Computed values

product complex (PC) for the ligand exchange TaH2Br3(g) + AlH3(g) → TaH3Br2(g) + AlH2Br(g), singlet spin state; ωB97X-D3(BJ); Ta–Br separation for the bond that undergoes scission in the reaction 4.38 Å; Ta-Br Mayer bond order (bond broken by the reaction) 0.02; Al–H separation for the bond that undergoes scission in the reaction 1.70 Å; Al-H Mayer bond order (bond broken by the reaction) 0.43; d(Ta–H) for the bond formed by the reaction 1.88 Å; Ta–H Mayer BO (bond made in the reaction) 0.50
surface reaction CH3CH(CH3)OH* → CH3CH(CH3)O* + H* on the (0001) face of ruthenium at an initial methylcyclopentadienyl (MeCp) coverage of 1.9 nm⁻², in-plane cell area 1.59 nm²; optB88-vdW//rev-vdW-DF2 (remark: the same calculation in rev-vdW-DF2 missed its lab check on clean surfaces' barriers; the clean surface's cell may differ in width); ΔETS relative to the clean surface (gas-phase reference for both) -0.06 eV
F interstitial in amorphous In-Zn-O (In:Zn = 2:1); DD-PBE0 (remark: a learned potential made the glass; not checked against measurements; a lower hop is often missed; one hop doesn't show how mobile it is); σ(Ea) over sites, lowest single hop of F, q = -1 0.43 eV
HfN (space group No. 225), Os_{N}; PBEsol on r2SCAN geometries (remark: not checked against measurements); E_sol(Os) vs. bulk Os and N2 8.77 eV
single Zr-for-Si substitution 5.1 Å under the mixed Si–Ti termination of Ti5Si3(0001); RPBE on rescaled rev-vdW-DF2 geometries (remark: the same calculation in rev-vdW-DF2 missed its lab check on pure metals); Zr-for-Si substitution energy vs. solid zirconium and silicon 3.87 eV
monoclinic As2Te3, K_{As}, 4i lattice site, nearest-neighbour shell of 3 Te atoms, mean separation 2.67 Å; DD-RSH-CAM (remark: a lower state may be missing; not converged with the cell's size; spin-orbit coupling matters here, and is left out; this method missed its lab check); ε(0/2−) − Ev 0.18 eV; Ec − ε(0/2−) 0.43 eV
amorphous indium gallium zinc oxide with an atomic ratio of In:Ga:Zn = 3:2:1, Ga atom (bonded to 4 O; to 5 O without the defect; 3.90 Å from the defect) at an O vacancy holding one H (charge -1; as H on metal; the missing O was bonded to 2 In and 2 Ga; nearest metals Ga at 1.7 Å, Ga at 1.9 Å, In at 2.9 Å, In at 3.4 Å and In at 3.4 Å); HSE06 on r2SCAN geometries (remark: such values missed their lab check; a learned potential made the glass; it may ionize in a larger cell; metals trap two of the electrons, and in HSE06 such forms are almost never as stable as charge +1; includes a lasting rearrangement of the glass); C_Q (e²qQ/h) of ⁷¹Ga 23.2 MHz
4H-SiC, vanadium-on-Si substitution adjacent to a Cl-on-C substitution, on the quasi-cubic site of C and the quasi-cubic site of Si, net spin 3 μB at charge +1 and 2 μB at charge 0; HISS (remark: the spin is unsure); ΔQ (+1/0) 1.09 amu^½ Å; maximum atomic displacement between charge states +1 and 0 0.13 Å
pristine Ta(110), O atom (in C5O5W; bonded to C, and to 3 Ta of the surface; one of 3 alike) of reacted W(CO)6 (split into C5O5W (on Ta) and CO (on Ta)), θ = 0.81 nm⁻²; r2SCAN ΔSCF on r2SCAN+rVV10 geometries (remark: its lab check passed, but had no case like this; other products may be lower); binding energy of the O 1s photoemission line (zero at the Fermi level, calibrated using one measured line) 532.04 eV
bare Mo(110), C atom (bonded to 2 H, N and C; C-N 1.47 Å, C-C 1.52 Å; one of 5 alike) of intact adsorbed Hf(NEt2)4, coverage 0.65 per nm²; RPBE ΔSCF on r2SCAN+rVV10 geometries (remark: not checked against measurements); core-level C 1s binding-energy shift (relative to C bonded to 2 H, N and C in gaseous Hf(NEt2)4, a mean over 8 such atoms, after adding the adsorbate-free surface's work function) -0.51 eV
CoSi2 (space group No. 225), (111) cleavage through a layer of substitutional Ga on Si sites, fluorite lattice, Ga sheet at 2.05 per nm² = 1 per 4 2D primitive cells, neutral cell, interplanar spacing at the cut 1.53 Å, Si termination on both cleaved faces; PBEsol on rescaled r2SCAN geometries (remark: not checked against measurements); rigid ΔW_sep per Ga atom (doped minus pure crystal) -0.42 eV; σ_max of the rigid traction–separation curve (estimated at the r²SCAN peak position) 27.4 GPa; relative change in maximum cleavage stress with respect to the pristine crystal, estimated at the separation where the r²SCAN traction peaks -6.0 %
α-In2Se3-type Ga2Se2Te QL, atomic order Se-Ga-Se-Ga-Te (bottom first), the polar form is the one with its fourfold metal below, lowest form kept from a search in a 1×2 cell, on the polar form's lattice, space group Pm; r2SCAN+rVV10 (remark: not checked against measurements; the gap closes away from the polar form, so it's sensitive to the k-mesh; only roughly relaxed, and may have returned to the polar or another known form); ΔE relative to the polar phase -84.00 meV per 5-atom cell
formation of [Sb(C2H4NO2)(OH)5]⁻ and H2O from [Sb(OH)6]⁻ and C2H5NO2 in aqueous media, ligand, in any protonation state: glycinate; ωB97M-V/SMD//B3LYP-D4 with no outer waters (remark: not checked against measurements, and ωB97M-V/SMD's mean absolute error on binding constants is 9.3 log units); logarithm of the equilibrium constant (log_10 K) at 25 °C -1.6; standard Gibbs free energy of reaction at 25 °C 9.4 kJ/mol
the reactant complex of the gas-phase ligand exchange Nb(N(CH3)2)5 + AlH(CH3)2 → NbH(N(CH3)2)4 + Al(N(CH3)2)(CH3)2, singlet; ωB97M-V//ωB97X-D3(BJ) (remark: not checked against measurements); relative enthalpy ΔH at 298 K (isolated reactants taken as zero) -87.9 kJ/mol
the reaction Ni(CH2CHCH2)2* → Ni(CH2CHCH2)(CH2CHCH)* + H* on Ni/Si-terminated NiSi(111) precovered with 1.7 CH2CHCH2 per nm², 1.16 nm² cell; harmonic transition-state theory on optB88-vdW//rev-vdW-DF2 (remark: the same calculation in rev-vdW-DF2 missed its lab check on clean surfaces' barriers; the layer rearranges into a higher form than its reference, and a lower one may exist; may be too fast, as any rise to the separated fragments isn't counted); log10 of the forward rate coefficient in s⁻¹ at 200 °C 6.1; log10 of the forward rate coefficient in s⁻¹ at 300 °C 7.4; log10 of the forward rate coefficient in s⁻¹ at 400 °C 8.4; log10 γ (reaction probability per gas-phase collision with the surface, no blocking by the layer, 300 °C) 0.0
scission of the Si-N bond of SiF3-NHSiF3 (a Si3N4 model cluster) by OH⁻ in aqueous solution, microsolvated by 3 extra waters, 1 mol/L etchant, associative route; ωB97M-V/SMD//B3LYP-D4 (remark: this method missed its lab check; ωB97M-V's Si-N barriers are far below those from measured etch rates); gas-phase electronic contribution to ΔG‡ at 25 °C 122.9 kJ/mol; ΔΔG‡_solv (continuum model, 25 °C) -42.1 kJ/mol; ΔZPVE term in ΔG‡ (25 °C) -5.6 kJ/mol; thermal enthalpy contribution to ΔG‡ at 25 °C -7.4 kJ/mol; −TΔS contribution to ΔG‡ at 25 °C 16.8 kJ/mol